crystal & space group & system & theory & remark & result \\
\hline
manganese aluminum (MnAl) & Pm-3m & manganese-site gold (AuMn), 1/16 substitution & PET-OMat-S (machine-learned potential) & - & energy of substitution 0.3 eV \\
Na3H2I & Immm & (100) surface, 8.6 Å film & HSE & - & theoretical band gap 4.5 eV \\
TaSnTiS6 & Cm & 2D form, 1 layer thick & r²SCAN+D3(BJ) & - & E_vac − E_F 5.7 eV \\
SnGa2Co2 & P-3m1 & - & GGA-PBEsol & - & bulk modulus B 145 GPa \\
GeTiTe3 & R-3 & 2D form, 1 layer thick & rMS-RPBEl & - & theoretical band gap 0.0 eV \\
rock-salt indium nitride & - & indium-site magnesium (MgIn), 1/16 substitution & GGA-PBEsol & - & density of states within about 0.4 eV of the Fermi energy 0.336 states/eV per atom \\
NiCdC2O6 & R-3 & nickel-site lithium (LiNi), 1/7 substitution & DD-r²SCANH & doubtful: the k-mesh, or the interpolation on it, may be too coarse & theoretical largest E_g near the Fermi energy 5.340 eV \\
L12 Ni3Ge & Pm-3m & Nb substituting for Ge, 1 in 8 & GGA-PBEsol & - & density of states within about 0.4 eV of the Fermi energy 0.595 states/eV per atom \\
InSc2YN4 & Cmmm & indium-site germanium (GeIn), 1/6 substitution & AM05 & doubtful: it includes the strain energy of another functional's geometry & energy of substitution 0.4 eV \\
Ir7Zr & Fm-3m & neutral vacancy on the iridium sublattice (VIr) (next to 10 Ir and 2 Zr), supercell of 32 atoms & mBEEF & - & density of states within about 0.4 eV of the Fermi energy 0.756 states/eV per atom \\
Y2Sc2CSn2 & I4/mmm & - & GGA-PBEsol & without LO-TO splitting & maximum zone-center phonon frequency (no LO-TO splitting) 505 cm⁻¹ \\
MgLa2N2 & I4/mmm & (100) surface, 9.3 Å film & GGA-PBEsol & - & E_vac − E_F 2.5 eV \\